HSE06 gives ordered Sc0.25Ga0.25Al0.5N [Pm, #6] a calculated energy band gap of 4.35 eV. PBEsol gives NiSi2Ti [P4/mmm, #123] (uniaxial [001] strain of +2.4%, laterally clamped) a calculated energy band gap of 0.00 eV.